DFT results

Within r2SCAN+D3(BJ), ordered SnTe0.25S1.75 in P3m1 (+3% biaxial strain in the (0001) plane) is found to have a (0001) out-of-plane strain of -2.882 %. D019 WCo3 in P63/mmc (-1.2% biaxial strain in the (0001) plane) was studied in PBEsol, where its (0001) out-of-plane strain equals 0.706 %. AgInSeTe in R3m (-2.4% biaxial strain in the (0001) plane) was studied in r2SCAN, where its (0001) out-of-plane strain equals 2.512 %. Bi2S3 (bismuth sulfide) in P31c (-1.6% biaxial strain in the (0001) plane) was studied in HSE06, where its (0001) out-of-plane strain equals 0.278 %.